Relaxed structures from a DFT study of As on O's site at the threading mixed (a+c) dislocation in ZnO (P63mc)

They can include metastable forms and reference structures, such as a clean host or a free molecule. Learned potentials proposed many of the starting structures, and made any amorphous part.

The defect in the dipole's cell (AsO335Zn336, charge -1), relaxed in r2SCAN:
672
Lattice="19.4025 -19.5811 2.2742 19.1206 19.5811 -3.3933 0 0 10.4225" pbc="T T T"
O 21.906 9.308 -1.958
O 17.124 12.114 -2.021
O 23.57 12.129 -1.982
O 15.793 15.023 -1.967
O 20.366 12.109 -1.928
O 18.993 14.916 -1.835
O 22.183 14.928 -1.816
Zn 28.384 7.47 -1.749
Zn 13.842 10.235 -1.679
Zn 26.746 10.241 -1.599
O 20.914 17.731 -1.607
O 17.724 17.771 -1.622
Zn 15.469 13.113 -1.514
Zn 26.893 4.748 -1.36
Zn 25.164 7.489 -1.417
Zn 17.026 10.227 -1.437
Zn 23.524 10.264 -1.381
Zn 25.197 13.056 -1.393
Zn 18.693 7.43 -1.313
Zn 21.952 7.466 -1.277
Zn 20.284 10.237 -1.329
Zn 18.726 13.029 -1.309
Zn 21.973 13.046 -1.281
Zn 17.395 15.862 -1.184
Zn 28.869 2.089 -1.054
Zn 20.508 4.678 -1.105
Zn 23.73 4.697 -1.144
Zn 20.581 15.84 -1.121
Zn 35.727 0.899 -1.002
Zn 32.509 1.286 -1.039
Zn 25.711 1.945 -0.92
Zn 19.329 18.649 -0.887
Zn 19.34 1.913 -0.823
Zn 22.53 1.917 -0.839
Zn 27.609 -0.779 -0.572
O 32.885 4.723 -0.642
Zn 24.474 -0.867 -0.534
O 8.46 1.944 -0.513
O 11.655 1.89 -0.53
Zn 34.594 3.745 -0.439
O 7.224 4.706 -0.289
Zn 26.483 -3.649 -0.213
Zn 13.008 0.561 -0.214
As 31.814 -4.236 -0.129
Zn 29.627 -3.435 -0.062
O 10.555 4.625 -0.128
O 9.027 7.467 -0.093
Zn 3.655 0.923 0.031
Zn 6.855 0.935 0.015
Zn 10.032 0.879 0.003
O 10.689 10.292 0.032
O 29.974 4.689 0.07
Zn 17.021 -3.744 0.156
Zn 5.589 3.737 0.246
O 12.309 7.379 0.161
O 28.305 7.5 0.216
Zn 8.838 3.718 0.307
O 13.888 10.272 0.317
O 13.957 4.405 0.352
Zn 7.362 6.543 0.431
O 26.684 10.282 0.369
Zn 31.635 -6.5 0.491
Zn 12.127 3.578 0.516
Zn 31.646 3.746 0.484
O 15.479 7.353 0.48
O 15.537 13.122 0.484
O 26.868 4.715 0.606
Zn 10.597 6.473 0.598
Zn 29.975 6.559 0.633
O 25.133 7.489 0.551
O 17.066 10.236 0.554
O 23.496 10.286 0.593
O 25.142 13.11 0.581
Zn 15.579 -6.584 0.699
O 12.348 -4.738 0.652
O 33.959 -1.519 0.667
O 18.722 7.413 0.674
O 21.954 7.454 0.699
O 20.291 10.25 0.651
O 18.743 13.067 0.677
O 21.951 13.086 0.698
O 10.75 -7.502 0.818
O 17.246 4.552 0.776
O 23.741 4.658 0.83
Zn 12.235 9.285 0.78
Zn 28.352 9.353 0.828
O 17.35 15.916 0.799
O 32.477 1.567 0.923
O 28.92 1.969 0.921
O 20.526 4.633 0.88
Zn 13.828 6.331 0.933
Zn 13.85 12.174 0.931
O 20.541 15.895 0.86
Zn 14.008 -9.364 0.96
Zn 33.703 -3.449 1.03
O 35.759 1.105 0.985
Zn 14.049 -3.935 1.06
O 30.617 -0.539 1.147
O 22.56 1.859 1.143
O 25.754 1.87 1.062
Zn 26.791 6.601 1.096
Zn 15.415 9.26 1.068
Zn 25.134 9.354 1.14
O 19.282 18.707 1.089
O 7.603 -7.477 1.201
Zn 12.427 -6.601 1.238
O 9.309 -4.697 1.224
O 16.157 1.723 1.184
O 19.36 1.838 1.162
Zn 28.518 3.855 1.163
Zn 18.662 9.308 1.248
Zn 17.081 12.114 1.194
Zn 15.664 14.941 1.237
Zn 17.082 6.476 1.254
Zn 23.587 6.55 1.327
Zn 21.916 9.334 1.278
Zn 20.347 12.111 1.301
Zn 23.577 12.132 1.257
Zn 10.827 -9.356 1.421
O 24.521 -0.941 1.445
O 27.688 -0.904 1.401
Zn 35.616 -0.816 1.408
Zn 15.578 3.631 1.358
Zn 20.348 6.535 1.375
Zn 18.923 14.895 1.407
Zn 22.15 14.908 1.423
O 6.226 -4.641 1.48
O 11.334 -1.955 1.524
O 21.321 -0.952 1.488
Zn 32.495 -0.596 1.497
Zn 25.374 3.759 1.474
O 34.526 3.921 1.522
O 14.918 -1.376 1.559
O 18.108 -1.015 1.56
Zn 18.896 3.734 1.555
Zn 22.158 3.749 1.577
Zn 17.677 17.688 1.624
Zn 20.878 17.688 1.63
Zn 9.26 -6.583 1.719
O 8.18 -1.826 1.665
O 12.964 0.586 1.741
Zn 10.955 -3.844 1.778
O 23.317 -3.742 1.764
O 26.555 -3.74 1.776
O 4.989 -1.83 1.756
Zn 24.188 0.964 1.847
Zn 27.413 1.018 1.764
Zn 30.619 1.447 1.77
Zn 34.187 2.001 1.787
O 20.113 -3.754 1.859
Zn 17.813 0.911 1.928
Zn 20.981 0.954 1.893
O 20.14 -14.885 2.044
O 23.36 -14.878 1.96
O 21.892 -6.543 2.028
O 25.131 -6.535 1.985
O 3.686 0.972 2.013
O 6.888 0.987 1.994
O 10.052 0.954 1.975
O 21.899 -12.111 2.119
O 25.147 -12.095 2.079
O 23.564 -9.324 2.095
O 26.827 -9.307 2.124
O 28.402 -6.492 2.085
O 16.956 -3.881 2.116
Zn 7.841 -3.715 2.101
O 29.832 -3.623 2.072
Zn 29.387 -1.707 2.121
Zn 14.848 0.634 2.108
O 20.335 -9.341 2.217
O 18.684 -6.593 2.235
Zn 4.661 -3.717 2.239
Zn 22.946 -1.843 2.196
Zn 26.149 -1.833 2.169
O 5.617 3.785 2.23
Zn 19.845 -18.683 2.345
O 16.978 -14.831 2.254
O 18.687 -12.094 2.302
Zn 19.754 -1.853 2.272
Zn 13.05 -1.456 2.346
O 8.883 3.784 2.297
Zn 16.579 -1.971 2.379
Zn 9.836 -0.97 2.353
Zn 6.605 -0.916 2.436
O 31.406 3.706 2.373
O 7.386 6.58 2.413
O 17.107 -9.338 2.503
O 31.688 -6.417 2.518
Zn 21.747 -4.643 2.519
Zn 24.949 -4.627 2.474
Zn 3.394 -0.925 2.483
O 12.211 3.677 2.519
Zn 21.769 -15.872 2.55
Zn 28.212 -4.569 2.569
Zn 33.055 4.687 2.61
O 10.641 6.507 2.586
O 29.859 6.538 2.603
Zn 18.581 -15.899 2.671
Zn 23.536 -13.051 2.68
O 15.471 -12.096 2.653
Zn 25.199 -10.23 2.725
Zn 23.531 -7.439 2.667
Zn 26.769 -7.405 2.683
O 15.486 -6.549 2.663
Zn 18.621 -4.696 2.712
Zn 11.733 1.747 2.689
Zn 2.087 1.87 2.738
Zn 5.292 1.891 2.708
Zn 8.497 1.88 2.719
Zn 20.323 -13.073 2.785
Zn 21.98 -10.262 2.777
Zn 28.433 -10.231 2.822
Zn 20.346 -7.47 2.799
O 12.281 9.286 2.777
O 28.267 9.317 2.796
O 13.917 -9.315 2.925
Zn 30 -7.369 2.884
Zn 31.64 -4.402 2.859
O 13.846 -3.666 2.912
Zn 7.243 4.681 2.937
O 13.884 6.327 2.936
O 13.9 12.184 2.925
Zn 17.148 -13.047 3.046
Zn 18.778 -10.258 2.978
O 33.536 -3.505 2.982
O 12.316 -12.065 3.129
Zn 17.161 -7.477 3.103
O 28.357 3.719 3.13
Zn 10.538 4.589 3.084
O 26.702 6.529 3.064
Zn 9.008 7.476 3.127
O 15.452 9.248 3.063
O 25.086 9.321 3.109
O 12.335 -6.511 3.205
Zn 15.502 -4.664 3.211
O 17.114 6.437 3.242
O 18.68 9.287 3.231
O 17.114 12.117 3.188
O 23.564 12.131 3.229
O 15.667 14.988 3.216
Zn 15.587 -10.265 3.332
Zn 30.052 4.71 3.297
O 23.538 6.496 3.3
O 21.902 9.31 3.253
Zn 10.652 10.327 3.251
O 20.358 12.115 3.281
O 10.741 -9.291 3.386
O 35.544 -0.791 3.375
O 15.644 3.551 3.364
O 25.283 3.674 3.447
O 20.341 6.49 3.355
Zn 12.246 7.387 3.368
O 18.924 14.928 3.39
O 22.156 14.933 3.4
Zn 13.977 -13.049 3.49
O 32.446 -0.521 3.456
O 18.901 3.667 3.544
Zn 13.842 4.413 3.533
Zn 28.372 7.481 3.461
Zn 13.821 10.3 3.539
Zn 14.006 -7.477 3.572
O 22.116 3.677 3.558
Zn 26.741 10.246 3.612
O 17.672 17.741 3.604
O 20.889 17.728 3.611
O 9.174 -6.508 3.686
O 10.812 -3.707 3.74
O 27.328 0.931 3.747
O 30.576 1.343 3.731
Zn 15.414 7.363 3.693
Zn 15.467 13.091 3.748
Zn 12.413 -10.237 3.79
Zn 33.872 -1.742 3.841
O 24.117 0.88 3.827
O 34.222 2.112 3.763
Zn 25.161 7.489 3.795
Zn 17.024 10.229 3.777
Zn 23.521 10.266 3.831
Zn 25.193 13.058 3.818
Zn 12.516 -4.681 3.903
O 17.771 0.839 3.904
O 20.932 0.877 3.871
Zn 26.89 4.746 3.856
Zn 18.692 7.432 3.9
Zn 21.951 7.467 3.934
Zn 20.281 10.24 3.883
Zn 18.719 13.03 3.906
Zn 21.967 13.047 3.934
Zn 17.207 4.613 3.986
Zn 17.27 15.836 4.031
Zn 10.847 -7.462 4.064
O 7.75 -3.635 4.072
O 26.095 -1.904 4.147
O 29.292 -1.811 4.118
O 14.77 0.58 4.067
Zn 20.509 4.677 4.107
Zn 23.732 4.693 4.065
Zn 20.536 15.837 4.088
O 4.603 -3.655 4.215
O 19.7 -1.927 4.249
O 22.893 -1.912 4.174
Zn 35.757 0.957 4.235
Zn 32.512 1.347 4.218
Zn 28.861 2.107 4.172
O 19.871 -18.607 4.328
O 12.961 -1.319 4.308
O 9.745 -0.879 4.338
Zn 25.726 1.931 4.289
Zn 19.284 18.633 4.318
Zn 7.647 -7.47 4.445
O 16.581 -2.098 4.355
O 6.533 -0.842 4.416
Zn 30.688 -0.534 4.419
Zn 16.143 1.863 4.394
Zn 19.344 1.914 4.388
Zn 22.538 1.913 4.372
O 21.786 -15.818 4.529
Zn 9.34 -4.727 4.473
O 21.688 -4.686 4.493
O 24.924 -4.664 4.455
O 3.341 -0.864 4.461
O 18.583 -15.797 4.645
O 23.505 -7.446 4.643
O 28.223 -4.608 4.568
Zn 27.67 -0.816 4.631
O 32.927 4.795 4.571
O 23.542 -13.013 4.657
O 21.958 -10.24 4.75
O 25.202 -10.213 4.706
O 26.776 -7.414 4.673
O 18.525 -4.752 4.678
Zn 6.216 -4.663 4.723
Zn 21.31 -0.88 4.716
Zn 24.505 -0.878 4.672
O 2.046 1.923 4.715
O 5.252 1.944 4.687
O 8.463 1.945 4.698
O 11.656 1.891 4.681
O 20.312 -13.021 4.758
O 28.463 -10.217 4.81
O 20.286 -7.48 4.767
Zn 11.254 -2.078 4.767
Zn 14.889 -1.297 4.792
Zn 18.098 -0.903 4.783
Zn 34.6 3.769 4.774
O 18.732 -10.238 4.946
O 30.048 -7.377 4.879
Zn 8.141 -1.878 4.897
O 7.227 4.709 4.922
O 17.11 -12.983 5.01
O 31.695 -4.396 4.952
Zn 23.313 -3.675 4.993
Zn 26.547 -3.653 5.004
Zn 4.955 -1.869 4.99
Zn 13.009 0.561 4.996
Zn 18.294 -17.694 5.092
O 17.073 -7.503 5.069
Zn 20.125 -3.671 5.092
Zn 29.851 -3.548 5.053
O 10.556 4.628 5.083
O 9.029 7.474 5.117
Zn 23.405 -14.904 5.195
Zn 25.13 -6.476 5.214
O 15.345 -4.77 5.164
Zn 3.663 0.924 5.245
Zn 6.859 0.935 5.227
Zn 10.034 0.879 5.214
O 10.691 10.305 5.243
Zn 20.214 -14.912 5.283
Zn 25.161 -12.089 5.311
O 15.517 -10.256 5.297
Zn 23.584 -9.289 5.33
Zn 21.911 -6.485 5.264
Zn 28.37 -6.424 5.336
O 29.883 4.775 5.258
Zn 21.947 -12.108 5.357
Zn 26.818 -9.268 5.351
Zn 17.025 -3.741 5.366
O 12.309 7.388 5.37
O 28.28 7.532 5.427
Zn 17.078 -14.879 5.502
O 13.901 -13.012 5.457
Zn 18.77 -12.102 5.547
Zn 20.385 -9.311 5.459
O 13.9 -7.516 5.536
Zn 18.734 -6.533 5.478
Zn 31.629 -6.333 5.52
Zn 5.594 3.739 5.457
Zn 8.84 3.72 5.518
O 13.869 10.321 5.532
Zn 31.592 3.986 5.646
O 13.957 4.411 5.562
Zn 7.366 6.546 5.641
O 26.673 10.294 5.58
Zn 17.189 -9.338 5.744
Zn 12.128 3.58 5.726
O 15.472 7.372 5.69
O 15.507 13.138 5.737
O 12.323 -10.261 5.755
O 33.845 -1.654 5.816
O 26.855 4.722 5.82
Zn 10.599 6.478 5.807
O 25.123 7.495 5.762
O 17.06 10.249 5.765
O 23.49 10.29 5.803
O 25.136 13.114 5.792
Zn 15.586 -12.118 5.888
Zn 15.581 -6.581 5.909
O 12.348 -4.735 5.864
Zn 33.374 -3.615 5.907
Zn 29.953 6.627 5.86
O 18.717 7.419 5.885
O 21.948 7.457 5.909
O 20.285 10.253 5.862
O 18.733 13.064 5.888
O 21.945 13.087 5.91
O 10.747 -7.496 6.029
O 17.242 4.559 5.986
O 23.733 4.663 6.039
Zn 12.237 9.294 5.988
Zn 28.343 9.379 6.046
O 17.302 15.899 6.011
O 28.936 1.993 6.14
O 20.522 4.636 6.091
Zn 13.828 6.338 6.143
Zn 13.772 12.25 6.147
O 20.524 15.893 6.068
Zn 14.01 -9.358 6.17
O 35.767 1.019 6.215
O 32.558 1.379 6.191
Zn 14.048 -3.932 6.27
O 25.755 1.878 6.269
Zn 26.781 6.609 6.307
Zn 15.398 9.288 6.268
O 19.256 18.7 6.295
Zn 12.418 -12.109 6.377
O 7.599 -7.473 6.411
Zn 12.426 -6.598 6.448
O 9.304 -4.695 6.436
O 30.622 -0.547 6.372
O 16.157 1.726 6.394
O 19.36 1.842 6.372
O 22.559 1.862 6.354
Zn 28.506 3.873 6.396
Zn 25.128 9.359 6.352
Zn 17.061 12.129 6.412
Zn 15.541 15.006 6.44
Zn 17.074 6.486 6.462
Zn 23.58 6.553 6.538
Zn 18.653 9.315 6.459
Zn 21.91 9.337 6.488
Zn 20.338 12.114 6.514
Zn 23.572 12.136 6.469
Zn 10.821 -9.35 6.63
O 27.663 -0.884 6.598
Zn 35.495 -0.917 6.609
Zn 15.577 3.635 6.568
Zn 20.342 6.539 6.586
Zn 18.891 14.9 6.603
Zn 22.137 14.913 6.63
O 6.214 -4.638 6.693
O 11.332 -1.955 6.735
O 21.322 -0.95 6.698
O 24.517 -0.937 6.651
Zn 25.363 3.763 6.682
O 34.533 3.887 6.732
O 14.92 -1.373 6.77
O 18.11 -1.013 6.771
Zn 32.502 -0.631 6.759
Zn 18.892 3.738 6.764
Zn 22.153 3.751 6.788
Zn 17.639 17.681 6.811
Zn 20.859 17.689 6.833
Zn 9.257 -6.58 6.931
O 8.175 -1.826 6.877
Zn 10.952 -3.843 6.989
O 23.326 -3.739 6.975
O 26.575 -3.723 6.993
O 4.977 -1.831 6.969
O 12.964 0.585 6.951
Zn 27.422 1.033 6.965
Zn 30.67 1.487 6.954
Zn 34.22 1.968 6.997
O 18.256 -17.637 7.067
O 20.119 -3.751 7.07
O 29.876 -3.617 7.054
Zn 17.813 0.913 7.138
Zn 20.981 0.956 7.102
Zn 24.19 0.967 7.054
O 23.367 -14.874 7.172
O 21.9 -6.541 7.24
O 25.143 -6.531 7.195
O 3.681 0.967 7.225
O 6.884 0.984 7.206
O 10.051 0.951 7.186
O 20.153 -14.874 7.255
O 21.907 -12.105 7.33
O 25.151 -12.089 7.291
O 23.57 -9.318 7.306
O 26.831 -9.294 7.336
O 28.416 -6.469 7.323
O 16.961 -3.878 7.326
Zn 7.833 -3.715 7.312
Zn 29.351 -1.701 7.27
Zn 14.848 0.636 7.319
O 20.342 -9.336 7.428
O 18.691 -6.588 7.445
Zn 4.644 -3.718 7.45
Zn 22.946 -1.841 7.405
Zn 26.141 -1.82 7.383
O 5.613 3.781 7.441
O 16.991 -14.818 7.468
O 18.698 -12.085 7.514
O 31.672 -6.362 7.516
Zn 19.755 -1.852 7.482
O 31.396 3.667 7.489
O 8.879 3.779 7.507
Zn 19.859 -18.675 7.558
Zn 16.581 -1.969 7.59
Zn 13.049 -1.456 7.556
Zn 9.832 -0.972 7.564
Zn 6.596 -0.918 7.647
O 7.379 6.571 7.623
O 17.118 -9.326 7.712
Zn 21.755 -4.64 7.73
Zn 24.964 -4.621 7.676
Zn 28.256 -4.527 7.747
Zn 3.375 -0.93 7.694
O 12.211 3.672 7.73
Zn 21.778 -15.868 7.763
Zn 33.063 4.633 7.827
O 10.637 6.496 7.795
O 29.87 6.51 7.826
Zn 18.596 -15.879 7.89
Zn 23.542 -13.047 7.892
O 15.492 -12.067 7.856
Zn 25.205 -10.223 7.937
Zn 23.541 -7.433 7.879
Zn 26.782 -7.392 7.908
O 15.49 -6.543 7.874
Zn 18.626 -4.691 7.923
Zn 31.543 -4.379 7.935
O 33.492 -3.531 7.88
Zn 11.731 1.743 7.9
Zn 2.08 1.861 7.949
Zn 5.287 1.887 7.92
Zn 8.495 1.876 7.93
Zn 20.332 -13.064 7.999
Zn 21.987 -10.256 7.989
Zn 28.438 -10.222 8.029
Zn 20.352 -7.465 8.011
O 12.281 9.255 7.985
O 28.273 9.309 8.012
O 13.923 -9.305 8.136
Zn 30.049 -7.345 8.076
O 13.848 -3.662 8.122
Zn 7.239 4.675 8.148
O 13.887 6.316 8.146
Zn 18.785 -10.25 8.19
O 13.92 12.106 8.151
Zn 17.157 -13.033 8.256
O 12.317 -12.046 8.344
Zn 17.168 -7.466 8.315
Zn 10.536 4.58 8.295
O 26.706 6.532 8.275
Zn 9.001 7.459 8.338
O 15.477 9.218 8.262
O 25.09 9.321 8.32
O 12.337 -6.506 8.416
Zn 15.505 -4.657 8.42
O 28.377 3.73 8.359
O 18.685 9.285 8.443
Zn 15.599 -10.242 8.547
Zn 30.1 4.678 8.534
O 17.122 6.427 8.451
O 23.54 6.498 8.512
Zn 10.64 10.278 8.457
O 10.738 -9.28 8.597
O 35.455 -0.861 8.581
O 15.645 3.547 8.575
O 20.343 6.49 8.566
Zn 12.244 7.363 8.581
Zn 14.003 -12.98 8.715
O 32.422 -0.603 8.726
O 25.283 3.685 8.656
Zn 13.841 4.403 8.744
Zn 14.009 -7.467 8.783
O 18.903 3.665 8.754
O 22.116 3.681 8.769
O 9.172 -6.504 8.898
O 27.306 0.955 8.949
O 30.572 1.313 8.917
Zn 15.421 7.344 8.904
Zn 12.414 -10.214 8.999
O 10.812 -3.705 8.952
O 24.107 0.887 9.035
O 34.214 2.086 8.972
Zn 12.518 -4.675 9.114
Zn 33.786 -1.905 9.072
O 17.768 0.838 9.114
O 20.927 0.877 9.081
Zn 17.209 4.607 9.198
Zn 10.847 -7.452 9.276
O 7.747 -3.633 9.283
O 29.174 -1.785 9.256
O 14.768 0.58 9.279
O 4.595 -3.654 9.426
O 22.875 -1.913 9.383
O 26.054 -1.895 9.361
O 19.868 -18.624 9.539
O 19.692 -1.929 9.459
O 12.959 -1.318 9.518
O 9.742 -0.879 9.55
O 16.577 -2.1 9.566
O 6.528 -0.842 9.627
Zn 30.636 -0.587 9.603
Zn 16.141 1.861 9.606
O 21.782 -15.824 9.742
Zn 7.642 -7.46 9.658
Zn 9.338 -4.723 9.684
O 21.673 -4.692 9.702
O 24.887 -4.676 9.656
O 28.151 -4.591 9.746
O 3.329 -0.866 9.672
O 18.579 -15.823 9.864
O 23.539 -13.016 9.87
O 25.201 -10.214 9.917
O 23.503 -7.451 9.855
O 26.783 -7.41 9.892
O 18.518 -4.758 9.889
Zn 6.209 -4.658 9.933
Zn 21.297 -0.879 9.928
O 2.034 1.918 9.927
O 5.246 1.943 9.898
O 20.307 -13.03 9.972
O 21.955 -10.244 9.962
O 28.448 -10.24 10.016
O 20.283 -7.484 9.979
Zn 11.251 -2.076 9.978
Zn 14.885 -1.298 10.002
Zn 18.091 -0.904 9.995
O 30.058 -7.44 10.081
Zn 8.137 -1.876 10.107
O 17.103 -12.995 10.221
O 18.727 -10.245 10.158
Zn 23.292 -3.675 10.204
Zn 4.947 -1.867 10.198
Zn 18.286 -17.726 10.306
O 17.069 -7.511 10.281
Zn 20.116 -3.673 10.304
Zn 23.401 -14.907 10.406
Zn 25.132 -6.479 10.425
O 15.341 -4.774 10.374
Zn 20.208 -14.922 10.495
Zn 25.159 -12.09 10.52
O 15.512 -10.273 10.512
Zn 23.581 -9.293 10.541
Zn 21.91 -6.489 10.474
Zn 28.405 -6.414 10.514
Zn 21.942 -12.112 10.569
Zn 26.819 -9.267 10.561
Zn 17.078 -14.89 10.712
O 13.899 -13.051 10.677
Zn 20.38 -9.316 10.671
O 13.898 -7.523 10.747
Zn 18.73 -6.538 10.69
Zn 18.763 -12.109 10.758
O 12.324 -10.275 10.964
Zn 17.184 -9.346 10.958
Zn 15.579 -12.136 11.111
Zn 12.426 -12.121 11.59
O 18.23 -17.664 12.281
